DFT results

compound, system, theory, remark, avg. bond length (stretching bonds) [Å]
OH-terminated α-cristobalite SiO₂(101) with 4.9 single Si-OH groups per nm², "band of the antisymmetric Si-Cl stretch of Cl bonded to Si (mixed with the skeletal bend at Si bonded to C, two Cl and O; one mode per cell) at the reacting site after the step O-H* + Si(nPr)Cl3 → O-Si(nPr)Cl2* + HCl, A_cell = 1.6 nm²", rev-vdW-DF2, the product may have lower forms, 2.070
Si(110) with adsorbed H covering the rest of the surface, "band of the symmetric Si-H stretch of SiH3 bonded to Ge (one mode per cell) at the reacting site before the step SiH3* → SiH* + H2(g) (at two bonded surface atoms (Ge-SiH3 and Ge-H)), A_cell = 1.3 nm²", GGA-PBEsol, -, 1.501